rev-vdW-DF2 predicts that atomic B adlayer on Mo(110) (1.12 nm² cell) has a mean formation energy per adsorbate at 0.9 per nm², against BH3(g) and H2(g) of -0.97 eV, a mean formation energy per adsorbate at 5.3 per nm², against BH3(g) and H2(g) of -1.44 eV, a mean formation energy per adsorbate at 10.7 per nm², against BH3(g) and H2(g) of -1.45 eV, a mean formation energy per adsorbate at 22.3 per nm², against BH3(g) and H2(g) of -1.42 eV and a mean formation energy per adsorbate at 23.2 per nm², against BH3(g) and H2(g) of -1.41 eV.